Computed values

## Sc6AtO12 (R-3)
r2SCAN results
hull distance: 16 meV per atom
mass per unit volume: 4.94 g/cm³
ΔE_f with SOC: -3.052 eV atom⁻¹

## Tl2Hg2NiCl8 (C2/m)
r2SCAN+U+rVV10 results
hull distance: 39 meV per atom
mass per unit volume: 5.71 g/cm³
ΔE_f with SOC: -0.904 eV atom⁻¹

## monoclinic Rb₂N₂F (C2/m)
r2SCAN results
hull distance: 27 meV per atom

## monoclinic Ca₆SiN₂ (C2/m)
r2SCAN+rVV10 results
hull distance: 81 meV per atom
E_coh per atom: 3.80 eV atom⁻¹
mass per unit volume: 2.17 g/cm³